Within r²SCAN-D4/SMD//B3LYP-D4 with 12 explicit outer waters, the complex formation step NH2OH + [V(H2O)6]³⁺ ⇌ [V(NH2OH)(H2O)5]³⁺ + H2O in aqueous medium (ligand, in any protonation state: hydroxylamine) (remark: the same calculation in ωB97M-V/SMD missed its lab check; the method's mean absolute error on like measurements is 2.9 log units) is found to have a lg K for complex formation at 25 °C of 4.9.
the reaction [Cr(C2H3O2)(H2O)5]²⁺ + C2H3O2⁻ ⇌ [Cr(C2H3O2)2(H2O)4]⁺ + H2O in aqueous solution (ligand, in any protonation state: acetate) was studied in ωB97M-V/SMD//B3LYP-D4 with no outer waters (remark: this method missed its lab check; the method's mean absolute error on like measurements is 9.3 log units), where its lg K for complex formation at 25 °C equals 11.8 and its standard molar Gibbs energy of reaction at 25 °C equals -67.5 kJ/mol.
Within ωB97M-V/SMD//B3LYP-D4 with 12 explicit outer waters, ligand substitution in aqueous medium according to [Fe(C2H4NO2)(H2O)4]⁺ + C2H4NO2⁻ → [Fe(C2H4NO2)2(H2O)2] + 2 H2O (ligand, in any protonation state: glycinate) (remark: this method missed its lab check; the method's mean absolute error on like measurements is 2.5 log units; a structure keeps a stray imaginary mode) is found to have a lg K for complex formation at 25 °C of 7.7 and a standard molar Gibbs energy of reaction at 25 °C of -43.9 kJ/mol.
the aqueous-phase ligand substitution step [Zn(C3H4N2)2(H2O)4]²⁺ + C3H4N2 ⇄ [Zn(C3H4N2)3(H2O)3]²⁺ + H2O (ligand, in any protonation state: imidazole) was studied in ωB97M-V/SMD//B3LYP-D4 with no outer waters (remark: this method missed its lab check; the method's mean absolute error on like measurements is 9.3 log units), where its lg K for complex formation at 25 °C equals 2.8 and its standard molar Gibbs energy of reaction at 25 °C equals -16.1 kJ/mol.
the reaction [Pd(C3H2O4)(H2O)2] + C3H2O4²⁻ ⇌ [Pd(C3H2O4)2]²⁻ + 2 H2O in aqueous solution (ligand, in any protonation state: malonate) was studied in ωB97M-V/SMD//B3LYP-D4 with 12 explicit outer waters (remark: this method missed its lab check; the method's mean absolute error on like measurements is 2.5 log units), where its lg K for complex formation at 25 °C equals 5.6 and its standard molar Gibbs energy of reaction at 25 °C equals -32.0 kJ/mol.
the aqueous equilibrium [Co(H2O)6]³⁺ + C10H12N2O8⁴⁻ ⇌ [Co(C10H12N2O8)]⁻ + 6 H2O (ligand, in any protonation state: ethylenediaminetetraacetate) was studied in r²SCAN-D4/SMD//B3LYP-D4 with 12 explicit outer waters (remark: the same calculation in ωB97M-V/SMD missed its lab check; the method's mean absolute error on like measurements is 2.9 log units), where its lg K for complex formation at 25 °C equals 58.2.
Within LC-ωPBE-D3(BJ)/SMD//B3LYP-D4 with no outer waters, the aqueous equilibrium [Ce(H2O)8]³⁺ + C7H5O2⁻ ⇌ [Ce(C7H5O2)(H2O)7]²⁺ + H2O (ligand, in any protonation state: benzoate) (remark: the same calculation in ωB97M-V/SMD missed its lab check; the method's mean absolute error on like measurements is 10.4 log units) is found to have a lg K for complex formation at 25 °C of 5.9.
Within PBE0-D3(BJ)/SMD//B3LYP-D4 with 12 explicit outer waters, the complex formation step C3H4N2 + [Bi(C3H4N2)(H2O)7]³⁺ ⇌ [Bi(C3H4N2)2(H2O)6]³⁺ + H2O in aqueous medium (ligand, in any protonation state: pyrazole) (remark: the same calculation in ωB97M-V/SMD missed its lab check; the method's mean absolute error on like measurements is 3.3 log units) is found to have a lg K for complex formation at 25 °C of 1.5.
Within PBE0-D3(BJ)/SMD//B3LYP-D4 with no outer waters, the aqueous-phase ligand substitution step [Zn(NH2OH)2(H2O)4]²⁺ + NH2OH ⇄ [Zn(NH2OH)3(H2O)3]²⁺ + H2O (ligand, in any protonation state: hydroxylamine) (remark: the same calculation in ωB97M-V/SMD missed its lab check; the method's mean absolute error on like measurements is 10.0 log units; a structure keeps a stray imaginary mode) is found to have a lg K for complex formation at 25 °C of 2.0.
Within PBE0-D3(BJ)/SMD//B3LYP-D4 with 12 explicit outer waters, C2O4²⁻ coordination to aqueous [Co(C2O4)(H2O)4]⁺ forming [Co(C2O4)2(H2O)2]⁻ with loss of 2 H2O (ligand, in any protonation state: oxalate) (remark: the same calculation in ωB97M-V/SMD missed its lab check; the method's mean absolute error on like measurements is 3.3 log units) is found to have a lg K for complex formation at 25 °C of 14.2.
Within PBE0-D3(BJ)/SMD//B3LYP-D4 with no outer waters, the aqueous equilibrium [Ce(H2PO4)2(H2O)6]⁺ + H2PO4⁻ ⇌ [Ce(H2PO4)3(H2O)6] (ligand, in any protonation state: phosphate) (remark: the same calculation in ωB97M-V/SMD missed its lab check; the method's mean absolute error on like measurements is 10.0 log units) is found to have a lg K for complex formation at 25 °C of 4.1.
the aqueous complexation reaction Ru(C2H3O2)2(H2O)4⁺ + C2H3O2⁻ = Ru(C2H3O2)3(H2O)3⁰ + H2O (ligand, in any protonation state: acetate) was studied in ωB97M-V/SMD//B3LYP-D4 with 12 explicit outer waters (remark: this method missed its lab check; the method's mean absolute error on like measurements is 2.5 log units), where its lg K for complex formation at 25 °C equals 1.8 and its standard molar Gibbs energy of reaction at 25 °C equals -10.3 kJ/mol.
the solution-phase equilibrium C5H7NO4²⁻ + [Co(H2O)6]²⁺ ⇌ [Co(C5H7NO4)(H2O)3]⁰ + 3 H2O (solvent: water) (ligand, in any protonation state: L-glutamate) was studied in ωB97M-V/C-PCM//B3LYP-D4 with no outer waters (remark: the same calculation in ωB97M-V/SMD missed its lab check), where its lg K for complex formation at 25 °C equals 27.7.
Within PBE0-D3(BJ)/SMD//B3LYP-D4 with 12 explicit outer waters, the aqueous-phase conversion of [Ce(H2O)8]³⁺ to [Ce(C3H6NO2)(H2O)6]²⁺ by uptake of C3H6NO2⁻ and loss of 2 H2O (ligand, in any protonation state: β-alaninate) (remark: the same calculation in ωB97M-V/SMD missed its lab check; the method's mean absolute error on like measurements is 3.3 log units) is found to have a lg K for complex formation at 25 °C of 4.7.